DFT results

Sc at the Ta position in Cu3Au-type TaIr$_{3}$ (on 1 of 8 sublattice sites) was studied in PBEsol (remark: doubtful), where its substitution energy equals -0.18 eV.
Ga at the Al position (next to 3 As and 1 Sb) in In$_{5}$Al$_{2}$As$_{4}$Sb$_{3}$ [Cm] (on 1 of 6 sublattice sites) was studied in r²SCAN, where its substitution energy equals 0.30 eV.
Fe at the Pt position in PtIn$_{6}$ [P4/mmm] (on 1 of 4 sublattice sites) was studied in MACE-MPA-0 (machine-learned potential), where its substitution energy equals 2.06 eV.
Nb at the As position in Ge$_{2}$As$_{2}$Te$_{5}$ [P$\bar{3}$m1] (on 1 of 8 sublattice sites) was studied in rev-vdW-DF2, where its substitution energy equals -0.16 eV.